Calculated properties

Task: estimate the PET-OMat-S (machine-learned potential) result for Ag5 Ni1 Sn2 in R3m (remark: without LO-TO splitting).
Answer: highest Γ-point phonon frequency 149 cm^-1

Q: What does HSE06 give for Be1 Hg4 S2 Se3 in Imm2 (2 GPa)?
A: The calculated minimum direct band gap is 0.402 eV.